[r²SCAN] α-Al2O3(0001), clean to start with, with oxygen replaced by 2 fluorine atoms at 0.7 per nm², recoil ejection of AlF from the surface, outward normal kick, whole AlF moiety, anchored by 2 Al-O and 1 Al-F bonds, Al 1.63 Å below the highest atom, 1.37 nm² cell, 0 K: mean length of its Al–O bonds with the surface prior to the kick = 1.72 Å, length of the Al-F bond anchoring it to the surface prior to recoil = 1.85 Å, Al-F bond length within the group before the kick = 1.65 Å, summed Bader atomic charges of the moiety before the momentum kick = 1.64 e, Bader partial charge on the recoil aluminum atom before it is kicked = 2.49 e, avg. Bader charge (bonded F neighbors, pre-kick) = -0.91 e